| Crystal | Symmetry | Theory | Shear modulus (Hill average) [GPa] | Young's modulus (Hill average) [GPa] | Elastic constant C11 [GPa] | Elastic constant C12 [GPa] | Elastic constant C13 [GPa] | Elastic constant C33 [GPa] |
|---|---|---|---|---|---|---|---|---|
| Zn2AgB | R3m | PET-OMat-S (machine-learned potential) | 18.29 | 51.43 | 96.66 | 78.85 | 84.67 | 158.0 |